Simulation summary

Calculations on Zr₂W₃Ti₃Si₈ (Pmm2) (uniaxially strained by +0.5% along [001]) with PBE yield a density of states within about 0.4 eV of the Fermi energy of 0.570 states/eV per atom. With PBE, we obtain for V₆AlSiC₄ (P-6m2) a density of states within about 0.4 eV of the Fermi energy of 0.587 states/eV per atom. With SCAN, we obtain for TiTaNbC₃ (P-3m1) (under 8 GPa pressure) a density of states within about 0.4 eV of the Fermi energy of 0.291 states/eV per atom. With PBEsol, we obtain for an ultrathin sheet of NaF₂ a density of states within about 0.4 eV of the Fermi energy of 0.203 states/eV per atom.